Computed values

We ran r2SCAN, from the Fermi surface on Li2YTa2O7 [I4/mmm] and found that its mean free-carrier plasma frequency ωpl is 2.80 eV.
When ordered Cd₀.₅Zn₀.₅Te [I-42d, no. 122] is calculated with DD-RSH-CAM with spin-orbit coupling, the calculated bandgap is 2.01 eV.
We ran r²SCAN on BiCu3Ni4O12 [Im-3] and found that its volume per atom is 9.3 Å³/atom.
We ran DD-r2SCANH with spin-orbit coupling on Cu1 La1 Te2 [P3m1, no. 156] and found that its calculated bandgap is 1.28 eV.
We ran r2SCAN+U on ordered Ba₀.₇₅Sr₀.₂₅MoO₄ [P1, no. 1] and found that its modulus of rigidity (G) is 28 GPa and its modulus of elasticity is 73 GPa.
We ran HSE06 on CaFe2O4-type BaHo₂O₄ (remark: 4f levels left out) and found that its calculated Eg^dir is 4.77 eV and its calculated SOC-corrected band gap is 4.75 eV.
When the Ir1 Zr4(231) surface [I4/m, no. 87] is calculated with r²SCAN, the WF is 3.61 eV.
When the Ga1 Mn1 Ni3(010) surface [Cmmm, no. 65] is calculated with r²SCAN, the surface energy σ is 1.93 J m-2.
We ran r²SCAN on Hf6 N1 [P-31m, no. 162] and found that its intrinsic resistivity at 300 K is 84.7 micro-ohm cm.
We ran r2SCAN+rVV10 on Ag1 K1 Te3 Zr1 [Cmcm, no. 63] and found that its total magnetic moment per atom is 0.00 μB/atom.
When Co1 Nb1 Sn1 [F-43m, no. 216] is calculated with r²SCAN, the volumetric mass density is 8.62 g cm⁻³, the energy above the convex hull of competing phases is -155 meV per atom and the E_coh is 5.07 eV atom⁻¹. As measured, Co1 Nb1 Sn1 (F-43m) has a density of 8.51 g/cm³ (half-Heusler, polycrystal, 99.86% dense, spark plasma sintered, Archimedes).
We ran r²SCAN on the B1 Sc4 Se3(201) surface [Cmmm, no. 65] and found that its WF is 3.44 eV.